First-principles data

Formula & Space group & Method & Result \\
\hline
CaAg₂Al₃ & P6/mmm & r²SCAN & plasma frequency 5.48 eV; Fermi velocity v_F (rms) 9.36 ×10⁵ m/s; electrical resistivity times electron MFP 16.0 ×10⁻¹⁶ Ω m²; lowest Drude plasma frequency 5.43 eV; maximum Drude plasma frequency 5.50 eV; resistivity scaling figure of merit ρλ for the best axis 15.8 ×10⁻¹⁶ Ω m² \\
(VO)₂(SeO₃)₂·5H₂O & C2/c & r2SCAN+U+rVV10 & Θ_CW -3.3 K \\